First-principles data

Formula & Space group & Functional & Result \\
\hline
Rb2GeOSeS & C2/m & r2SCAN+SOC & energy separation of the spin-split valence bands 0.00 meV; valence-band linear Rashba/Dresselhaus spin-splitting coefficient 0.00 eV Å; CB spin splitting 0.00 meV; linear spin-splitting coefficient of the conduction band 0.00 eV Å \\
Ni5RuAl6 & Cmmm & DFT (r2SCAN) & average Ni Bader charge -1.71 e; average Ru Bader charge -3.00 e; average Al Bader charge 1.92 e \\
BaInTeO$_{6}$ & P312 & DFT (r2SCAN) & calculated electronic band gap E$_{g}$ with SOC included 0.00 eV \\
Hf$_{3}$Ti$_{3}$Sn & P6$_{3}$/m & DFT (r2SCAN) & enthalpy of formation -0.12 eV atom⁻¹ \\
SnTcF$_{6}$ & R$\bar{3}$ & hybrid DFT (HSE06) & calculated band gap E$_{g}$ 3.74 eV \\
BiIn$_{2}$AlS$_{6}$ & C2/c & r2SCAN+rVV10 & calculated band gap E$_{g}$ 1.65 eV \\
C12H12N4O4Zn & P-1 & r2SCAN+rVV10 shifted to the HSE06 gap & refractive index at 40° from [001] at a wavelength of 589 nm 1.66; refractive index at 589 nm in a direction 33° from the a axis 1.72; refractive index at 589 nm in a direction 47° from the b axis 1.83 \\
(NS$_{2}$)(AsF$_{6}$) & C2/m & r2SCAN+rVV10 shifted to the HSE06 gap & refractive index at 25° from [001] at a wavelength of 589 nm 1.53; n (E ∥ b, λ = 589 nm) 1.54; refractive index at 589 nm in a direction 26° from the a axis 2.91 \\
W$_{3}$GaAl$_{3}$Ge$_{2}$ & C2 & DFT (r2SCAN) & shear modulus of elasticity 115 GPa; modulus of elasticity 285 GPa; Poisson's ratio σ 0.24; density 10.5 g/cm³; hydrostatic bulk modulus 184 GPa; elastic anisotropy (universal index) 0.40 \\
Sr$_{4}$SbAsO & I4mm & r2SCAN+rVV10 shifted to the HSE06 gap & refractive index n (λ → ∞) 2.63; electronic dielectric constant 6.91; 589 nm refractive index 3.06; Δn(λ → ∞) 0.050; refractive-index anisotropy at 589 nm 0.147; direct optical absorption onset E$_{onset}$ at 1 μm⁻¹ 1.81 eV \\
C$_{13}$H$_{16}$I$_{2}$N$_{4}$O & P$\bar{1}$ & r2SCAN+rVV10 & conduction-band effective mass at 4° from the c axis 2.9 m_e; [1$\bar{1}$0]-direction electron mass 5.6 m_e; electron effective mass along a direction 25° from [110] 43 m_e \\
Pb$_{3}$Si$_{2}$B$_{6}$O$_{16}$ & P$\bar{1}$ & DFT (r2SCAN) & cell volume per atom 10.9 A^3/atom \\